Calculations on LaSeO3Cl (P2_1/m) with r2SCAN+D3(BJ)-ATM yield a formation energy of -2.2 eV per atom.

Calculations on Al3P2As (Imm2) with DD-r2SCANH yield a calculated smallest direct gap of 2.500 eV.

With PET-MAD-S 1.6+D3(BJ) (machine-learned potential), we obtain for SeS (P1) (biaxial ε∥ = +3%, (010) plane) (remark: doubtful: it relaxed to a cell whose proportions differ from the given one's by over 8%; without LO-TO splitting) a highest zone-center phonon frequency of 437 cm⁻¹.

With hybrid DFT (HSE06), we obtain for W2CrFe (Fm-3m) a net magnetic moment of 0.6 μB per atom.

Calculations on Pb3CdS4 (R-3m) with PET-MAD-S 1.6 (machine-learned potential) yield a shear modulus (Hill average) of 22.81 GPa, a Young's modulus (Hill average) of 60.81 GPa, an elastic constant C11 of 84.21 GPa, an elastic constant C12 of 48.73 GPa, an elastic constant C13 of 47.87 GPa and an elastic constant C33 of 89.76 GPa.

With hybrid DFT (HSE06), we obtain for La2CdCuSi2 (P-6m2) a formation energy of -0.6 eV per atom.

With SevenNet-l3i5 (machine-learned potential), we obtain for BaPbTi3O8 (Cm) (remark: doubtful: the cell and its end members may not have kept one structure) an energy of mixing from Pb2Ti3O8 and Ba2Ti3O8 in the C2/m structure of -11.27 meV/atom.

Calculations on BaSrV2O7 (C2) with vdW-DF2 (remark: doubtful: the cell and its end members may not have kept one structure) yield an energy of mixing from Sr2V2O7 and Ba2V2O7 in the C2/m structure of -1.362 meV/atom.

Calculations on TaRhNi4 (F-43m) (biaxial ε∥ = +1.5%, (001) plane) with DFT (r2SCAN) yield a density of 11.85 g/cm³, a mean distance to the nearest neighbour of 2.451 Å, a shortest distance from Rh to its first shell of neighbours of 2.710 Å, a longest distance from Rh to its first shell of neighbours of 2.869 Å and a strain normal to the (001) plane of -1.243 %.

Calculations on Ga3AlBi3As (Pm) with r2SCAN+SOC yield a density of states within about 0.2 eV of the Fermi level of 0.074 states/eV per atom.

With vdW-DF-cx, we obtain for Mg3BN3 (P4/mmm) a formation energy of -1.0 eV per atom.

Calculations on Sc2C (R-3m) (cell parameters taken from Y2C) with DFT (r2SCAN) yield a mean distance to the nearest neighbour of 2.401 Å and a mean distance from the Sc site to its 3 nearest neighbours of 2.401 Å.

Calculations on YAu2Si2 (I4/mmm) with DFT (r2SCAN) yield a density of states within about 0.2 eV of the Fermi level of 0.224 states/eV per atom, a Drude plasma energy (mean over directions) of 4.973 eV, a Drude plasma energy (in the basal plane) of 5.012 eV, a Drude plasma energy (along c) of 4.896 eV, a resistivity times mean free path, ρλ (mean over directions) of 17.37 10⁻¹⁶ Ω m² and a resistivity times mean free path, ρλ (in the basal plane) of 18.31 10⁻¹⁶ Ω m².

Calculations on RuPtGaAl (F-43m) with vdW-DF yield a calculated band gap of 0.0 eV.

Calculations on Al2BAs3 (I-4m2) (biaxial ε∥ = +1.5%, (001) plane) with DSH yield a calculated smallest direct gap of 1.540 eV.

Calculations on Cd2InN (R-3m) with DFT (r2SCAN) (remark: doubtful) yield a Drude plasma energy (along c) of 3.678 eV and a resistivity times mean free path, ρλ (along c) of 20.57 10⁻¹⁶ Ω m².